At the r2SCAN on HSE06 geometries level, a substitutional Mn impurity at the La site (MnLa) in A-lanthanum oxide (charge 0, spin 2, about C1 symmetry, nucleus: O with 1 Mn at 1.93 Å and 4 La at 2.72 to 2.89 Å, 1.93 Å from the atom with the most spin) (remark: in a test radical the isotropic part was over 25% off the all-electron value) shows an isotropic hyperfine parameter a for ¹⁷O of -2.42 MHz and an electron–nuclear dipolar coupling constant T for ¹⁷O (A∥ = A_iso + 2T) of 3.06 MHz.